1. Mg$_{2}$PdP (F$\bar{4}$3m): r2SCAN meta-GGA mean atomic volume 16.5 Å^3/atom